First-principles data

orthorhombic Ca2SnS4 (space group Ama2), Sn_Ca^{0} (5-fold site), vs. pure elements, 28 atoms/cell
functional: PET-OMat-S (machine-learned potential)
formation energy: 3.50 eV

orthorhombic Cd2SnO4 (space group Pbam), Cd_i^{0}, vs. pure elements, 28 atoms/cell
functional: LDA
remark: doubtful: it includes the strain energy of another functional's geometry
formation energy: 3.57 eV

orthorhombic La3YSb4 (space group Cmmm), V_Sb^{0} (next to 4 La and 2 Y), vs. pure elements, 32 atoms/cell
functional: r²SCAN
formation energy: 3.54 eV

hexagonal BaMg6Zn4 (space group P-6m2), Mg_i^{0}, vs. pure elements, 33 atoms/cell
functional: HSE06
remark: doubtful: it includes the strain energy of another functional's geometry
formation energy: 1.88 eV

cubic Mo15Co (space group Pm-3m), V_Mo^{0} (site 2 of 4), 32-site supercell, μ_Mo at the Mo-rich limit
functional: r²SCAN
formation energy: 3.19 eV

rhombohedral CuCrS2 (space group R3m), Cr_i^{0}, vs. pure elements, 28 atoms/cell
functional: WC
remark: doubtful: it includes the strain energy of another functional's geometry
formation energy: 1.50 eV

trigonal ScGeSb3Te7 (space group P3m1), V_Te^{0} (site 7 of 7), vs. pure elements, 36 atoms/cell
functional: r²SCAN
remark: doubtful: it includes the strain energy of another functional's geometry
formation energy: 1.49 eV

NbMnCoGa (space group F-43m), neutral Co vacancy, 32-atom cell, from the pure elements
functional: PBEsol
formation energy: 1.91 eV